compound & symmetry & theory & result \\
\hline
C24H34N4NiS4 & P-1 & r²SCAN+rVV10 & mean Bader basin volume (N) 10.8 Å³; mean Bader basin volume (H) 6.8 Å³; mean Bader basin volume (Ni) 14.2 Å³; mean Bader basin volume (C) 9.7 Å³; mean Bader basin volume (S) 28.3 Å³ \\
Y$_2$ZrIn & P4/mmm & DFT-r2SCAN & mean Bader basin volume (Y) 19.6 Å³; mean Bader basin volume (Zr) 36.1 Å³; mean Bader basin volume (In) 35.0 Å³ \\
Y$_6$GeSb$_3$Se$_2$ & C2/m & r²SCAN+rVV10 & mean Bader basin volume (Y) 16.4 Å³; mean Bader basin volume (Ge) 36.1 Å³; mean Bader basin volume (Sb) 40.4 Å³; mean Bader basin volume (Se) 33.5 Å³ \\
YCoNi$_2$ & R$\bar{3}$m & DFT-r2SCAN & mean Bader basin volume (Y) 14.4 Å³; mean Bader basin volume (Co) 13.8 Å³; mean Bader basin volume (Ni) 14.6 Å³ \\
Ge$_2$OF$_4$ & Cc & r²SCAN+rVV10 & mean Bader basin volume (Ge) 13.6 Å³; mean Bader basin volume (O) 17.6 Å³; mean Bader basin volume (F) 16.6 Å³ \\
VPtGa & P2$_1$/m & DFT-r2SCAN & mean Bader basin volume (V) 10.8 Å³; mean Bader basin volume (Pt) 20.4 Å³; mean Bader basin volume (Ga) 12.6 Å³ \\
Ag2CdSnS4 & Pmn21 & r²SCAN+rVV10 & mean Bader basin volume (Ag) 22.4 Å³; mean Bader basin volume (Cd) 20.3 Å³; mean Bader basin volume (Sn) 18.6 Å³; mean Bader basin volume (S) 27.5 Å³ \\
CsNbF$_6$ & R$\bar{3}$ & DFT-r2SCAN & mean Bader basin volume (Cs) 35.6 Å³; mean Bader basin volume (Nb) 8.5 Å³; mean Bader basin volume (F) 16.8 Å³ \\
Ni3CuAl4 & P4/mmm & DFT-r2SCAN & mean Bader basin volume (Ni) 18.0 Å³; mean Bader basin volume (Cu) 17.3 Å³; mean Bader basin volume (Al) 6.2 Å³ \\
SrLaY$_2$Co & P4/mmm & DFT-r2SCAN & mean Bader basin volume (Sr) 27.1 Å³; mean Bader basin volume (La) 34.0 Å³; mean Bader basin volume (Y) 33.3 Å³; mean Bader basin volume (Co) 39.4 Å³ \\
Sb2O2(SO4) & P21212 & r²SCAN+rVV10 & mean Bader basin volume (Sb) 20.6 Å³; mean Bader basin volume (S) 3.5 Å³; mean Bader basin volume (O) 14.9 Å³ \\
SrLa$_6$In$_5$ & Immm & DFT-r2SCAN & mean Bader basin volume (Sr) 22.6 Å³; mean Bader basin volume (La) 28.0 Å³; mean Bader basin volume (In) 39.5 Å³ \\
Ca$_3$Mg$_2$Cu$_2$Sb$_4$ & P$\bar{3}$m1 & r²SCAN+rVV10 & mean Bader basin volume (Ca) 14.7 Å³; mean Bader basin volume (Mg) 7.2 Å³; mean Bader basin volume (Cu) 19.3 Å³; mean Bader basin volume (Sb) 44.8 Å³ \\
CoMn$_2$V$_3$(PO$_4$)$_6$ & P1 & r²SCAN+U & mean Bader basin volume (Co) 8.7 Å³; mean Bader basin volume (Mn) 11.4 Å³; mean Bader basin volume (V) 6.9 Å³; mean Bader basin volume (P) 2.8 Å³; mean Bader basin volume (O) 15.1 Å³ \\
YZrPd$_2$ & P4/mmm & DFT-r2SCAN & mean Bader basin volume (Y) 16.3 Å³; mean Bader basin volume (Zr) 14.0 Å³; mean Bader basin volume (Pd) 25.3 Å³ \\
filled beta-Mn-type Mo$_3$Ni$_2$N & - & DFT-r2SCAN & mean Bader basin volume (Mo) 13.2 Å³; mean Bader basin volume (Ni) 12.3 Å³; mean Bader basin volume (N) 8.2 Å³ \\
Ti$_2$Pd$_2$InAl & P$\bar{6}$m2 & DFT-r2SCAN & mean Bader basin volume (Ti) 11.7 Å³; mean Bader basin volume (Pd) 23.0 Å³; mean Bader basin volume (In) 18.0 Å³; mean Bader basin volume (Al) 11.1 Å³ \\
ScZrRuGa & P4mm & DFT-r2SCAN & mean Bader basin volume (Sc) 10.8 Å³; mean Bader basin volume (Zr) 14.5 Å³; mean Bader basin volume (Ru) 23.5 Å³; mean Bader basin volume (Ga) 22.4 Å³ \\
BaFe$_2$Cl$_8$ & C2/c & r²SCAN+U+rVV10 & mean Bader basin volume (Ba) 26.2 Å³; mean Bader basin volume (Fe) 11.2 Å³; mean Bader basin volume (Cl) 33.9 Å³ \\
La$_6$Ge$_2$BiSe$_3$ & C2/m & r²SCAN+rVV10 & mean Bader basin volume (La) 24.0 Å³; mean Bader basin volume (Ge) 37.2 Å³; mean Bader basin volume (Bi) 42.8 Å³; mean Bader basin volume (Se) 35.3 Å³ \\
NbPd8Cu2 & C2/m & DFT-r2SCAN & mean Bader basin volume (Nb) 12.3 Å³; mean Bader basin volume (Pd) 15.5 Å³; mean Bader basin volume (Cu) 11.6 Å³ \\
KCmGeS$_4$ & P2$_1$ & r²SCAN+rVV10 & mean Bader basin volume (K) 21.6 Å³; mean Bader basin volume (Cm) 19.5 Å³; mean Bader basin volume (Ge) 12.1 Å³; mean Bader basin volume (S) 31.1 Å³ \\
HfFe$_4$B & P6/mmm & DFT-r2SCAN & mean Bader basin volume (Hf) 13.9 Å³; mean Bader basin volume (Fe) 12.4 Å³; mean Bader basin volume (B) 9.0 Å³ \\
GaSbCl$_6$ & P2$_1$/c & r²SCAN+rVV10 & mean Bader basin volume (Ga) 10.8 Å³; mean Bader basin volume (Sb) 22.6 Å³; mean Bader basin volume (Cl) 31.9 Å³ \\
KAuZrTe$_2$Se & P2$_1$/m & r²SCAN+rVV10 & mean Bader basin volume (K) 21.3 Å³; mean Bader basin volume (Au) 23.1 Å³; mean Bader basin volume (Zr) 14.4 Å³; mean Bader basin volume (Te) 39.6 Å³; mean Bader basin volume (Se) 35.0 Å³ \\
Ra$_2$Am(BO$_3$)$_2$ & C2/m & DFT-r2SCAN & mean Bader basin volume (Ra) 27.0 Å³; mean Bader basin volume (Am) 20.4 Å³; mean Bader basin volume (B) 1.7 Å³; mean Bader basin volume (O) 15.5 Å³ \\
SrCuZn(PO$_4$)$_2$ & P$\bar{1}$ & r²SCAN+U & mean Bader basin volume (Sr) 16.9 Å³; mean Bader basin volume (Cu) 9.1 Å³; mean Bader basin volume (Zn) 9.6 Å³; mean Bader basin volume (P) 2.8 Å³; mean Bader basin volume (O) 13.8 Å³ \\
CeCoC$_2$ & Cc & DFT-r2SCAN & mean Bader basin volume (Ce) 18.0 Å³; mean Bader basin volume (Co) 12.4 Å³; mean Bader basin volume (C) 10.4 Å³ \\
C$_{17}$H$_{15}$BrO$_3$S & P$\bar{1}$ & r²SCAN+rVV10 & mean Bader basin volume (C) 10.2 Å³; mean Bader basin volume (H) 6.5 Å³; mean Bader basin volume (O) 16.8 Å³; mean Bader basin volume (S) 6.8 Å³; mean Bader basin volume (Br) 35.6 Å³ \\
beta-PdCl2 & R-3 & r²SCAN+rVV10 & mean Bader basin volume (Pd) 16.5 Å³; mean Bader basin volume (Cl) 25.9 Å³ \\
C18H18CoN4O6 & P-1 & r²SCAN+rVV10 & mean Bader basin volume (N) 13.3 Å³; mean Bader basin volume (H) 5.0 Å³; mean Bader basin volume (Co) 9.1 Å³; mean Bader basin volume (C) 10.1 Å³; mean Bader basin volume (O) 15.7 Å³ \\
Sc6NiIr5 & Cmmm & DFT-r2SCAN & mean Bader basin volume (Sc) 9.6 Å³; mean Bader basin volume (Ni) 17.6 Å³; mean Bader basin volume (Ir) 24.4 Å³ \\